First-principles data

When AgTe₄Se₇ (Cm) is calculated with r²SCAN+rVV10, the resistivity–mean free path product along the worst axis is 120 ×10⁻¹⁶ Ω m².
When Y6C2I7 (C2/m) is calculated with r²SCAN+rVV10, the resistivity–mean free path product along the worst axis is 649 ×10⁻¹⁶ Ω m² and the spin polarization of the current is -55 %.
When Dy₂B₄C (Immm) is calculated with r2SCAN, the resistivity–mean free path product along the worst axis is 22.6 ×10⁻¹⁶ Ω m².
When Ca5Zn2In (I4/mcm) is calculated with r2SCAN, the resistivity–mean free path product along the worst axis is 33.0 ×10⁻¹⁶ Ω m² and the spin polarization of the current is -28 %.
We ran r2SCAN on ZnHf6N3 (P21/m) and found that its resistivity–mean free path product along the worst axis is 41.0 ×10⁻¹⁶ Ω m².
When Sc₄RhPd₃ (P4/mmm) is calculated with r2SCAN, the resistivity–mean free path product along the worst axis is 10.2 ×10⁻¹⁶ Ω m².
We ran r2SCAN on Hf2PdCu3 (P4mm) and found that its resistivity–mean free path product along the worst axis is 73.5 ×10⁻¹⁶ Ω m² and its spin polarization of the current is -21 %.
When TiGeSi (Cmcm) is calculated with r2SCAN, the resistivity–mean free path product along the worst axis is 50.0 ×10⁻¹⁶ Ω m².
We ran r2SCAN on Fe₃Pd₆Au (P2₁/m) and found that its resistivity–mean free path product along the worst axis is 20.1 ×10⁻¹⁶ Ω m² and its spin polarization of the current is 80 %.
When Hf2ZnSb3 (P-4m2) is calculated with r2SCAN, the resistivity–mean free path product along the worst axis is 36.9 ×10⁻¹⁶ Ω m².
When Ra2YbB6O12 (R-3) is calculated with r2SCAN, the resistivity–mean free path product along the worst axis is 355 ×10⁻¹⁶ Ω m².
We ran r2SCAN on NiPdPtCu (P4mm) and found that its resistivity–mean free path product along the worst axis is 11.1 ×10⁻¹⁶ Ω m² and its spin polarization of the current is 41 %.
We ran r²SCAN+rVV10 on BiScSe (P4/nmm) and found that its resistivity–mean free path product along the worst axis is 134 ×10⁻¹⁶ Ω m².
We ran r2SCAN on Ta₈Pt (Fmmm) and found that its resistivity–mean free path product along the worst axis is 13.1 ×10⁻¹⁶ Ω m².
We ran r²SCAN+rVV10 on AuSn4As2 (P-1) and found that its resistivity–mean free path product along the worst axis is 20.3 ×10⁻¹⁶ Ω m².
When ScHf₂Zr₃ (P-62m) is calculated with r2SCAN, the resistivity–mean free path product along the worst axis is 26.0 ×10⁻¹⁶ Ω m².
When CaPt₂Al (P6₃/mmc) is calculated with r2SCAN, the resistivity–mean free path product along the worst axis is 17.2 ×10⁻¹⁶ Ω m².
When Ca2Ir4ZnP3 (P-4m2) is calculated with r2SCAN, the resistivity–mean free path product along the worst axis is 35.0 ×10⁻¹⁶ Ω m².
We ran r2SCAN on Zr₃Au₂Al₇ (R-3m) and found that its resistivity–mean free path product along the worst axis is 32.3 ×10⁻¹⁶ Ω m².
When Sc₃Ir₂In (P4/mmm) is calculated with r2SCAN, the resistivity–mean free path product along the worst axis is 25.9 ×10⁻¹⁶ Ω m².
We ran r2SCAN on ScAu₂Zn₂Ga₂ (R-3m) and found that its resistivity–mean free path product along the worst axis is 16.6 ×10⁻¹⁶ Ω m².
We ran r2SCAN on Ba₆Ag₅Zn (Cmmm) and found that its resistivity–mean free path product along the worst axis is 18.8 ×10⁻¹⁶ Ω m².
When Nb2PtSn (P4/mmm) is calculated with r2SCAN, the resistivity–mean free path product along the worst axis is 20.4 ×10⁻¹⁶ Ω m².
We ran r2SCAN on WRuB (Pnma) and found that its resistivity–mean free path product along the worst axis is 28.6 ×10⁻¹⁶ Ω m².
We ran r2SCAN on Ag₂InAl₂ (P4/mbm) and found that its resistivity–mean free path product along the worst axis is 13.3 ×10⁻¹⁶ Ω m².
When TaRu₃Al₂ (P4/mmm) is calculated with r2SCAN, the resistivity–mean free path product along the worst axis is 14.6 ×10⁻¹⁶ Ω m².
When TiMnPt₂ (P4/mmm) is calculated with r2SCAN, the resistivity–mean free path product along the worst axis is 14.2 ×10⁻¹⁶ Ω m² and the spin polarization of the current is -57 %.
We ran r2SCAN on Ca₂Ru₇B₈ (P4₂/m) and found that its resistivity–mean free path product along the worst axis is 39.5 ×10⁻¹⁶ Ω m².
We ran r2SCAN on Y₂FePtC (P4/mmm) and found that its resistivity–mean free path product along the worst axis is 22.3 ×10⁻¹⁶ Ω m².
We ran r2SCAN on Hf₂BiAs (P6₃/mmc) and found that its resistivity–mean free path product along the worst axis is 52.7 ×10⁻¹⁶ Ω m².
We ran r2SCAN on Zr6FeAl2 (P-62m) and found that its resistivity–mean free path product along the worst axis is 43.0 ×10⁻¹⁶ Ω m².
We ran r2SCAN on Mn3RhPd12 (P4/mmm) and found that its resistivity–mean free path product along the worst axis is 14.6 ×10⁻¹⁶ Ω m² and its spin polarization of the current is 45 %.